DFT results

Sc4Ir2Si, (0001)-oriented film, film thickness ~15 Å, plane indexed on the ordered lattice, Hf replacing the outermost Sc atoms; hybrid DFT (HSE06); density of electronic states g(E) within roughly 0.2 eV on either side of the Fermi level 0.592 states/eV per atom
C15 NbCr2 (No. 227); BLYP; density of electronic states g(E) within roughly 0.4 eV on either side of the Fermi level 1.185 states/eV per atom
V2CrMn (No. 225), neutral N(i), 32-atom simulation cell; MS-PBEl; density of electronic states g(E) within roughly 0.4 eV on either side of the Fermi level 0.638 states/eV per atom
Pd3Zn2O8 (C2/m), neutral Pd interstitial, 26-atom cell; DFT (r2SCAN); maximum host-atom displacement 0.237 Å
CsRbOsO4 (No. 82); MS2 (remark: doubtful: it includes the strain energy of another functional's geometry); formation energy per atom -1.4 eV atom⁻¹
ScTi3Co2Ni6 (Cm); DFT (r2SCAN) (remark: doubtful: a missing or small moment may come from starting with too little spin, or none); formation energy per atom -0.3 eV atom⁻¹
(100) ordered Mg0.2Cd0.8O surface (No. 82), slab thickness = 3.9 Å; DFT (PBEsol); surface energy per unit area 1.3 J/m²
RaB2PbO6 (R-3), neutral B vacancy, 30-atom cell; DFT (PBEsol); total spin magnetic moment of the cell 3 Bohr magnetons; largest local spin magnetic moment μ_spin 0.917 Bohr magnetons
(110) Hf3Ni2Si4 surface (No. 12), slab thickness = 10.7 Å; DFT (PBEsol); surface energy per unit area 2.1 J/m²
NaLi4NBr2 (R-3m), neutral Na vacancy, 32-atom cell, from the pure elements; PET-OMat-S (machine-learned potential); E_f 1.1 eV
Ta2Mn3Ni (No. 194); HSEsol; calculated energy band gap 0.0 eV
CuAg4Au3Al (No. 8); hybrid DFT (HSE06); calculated energy band gap 0.0 eV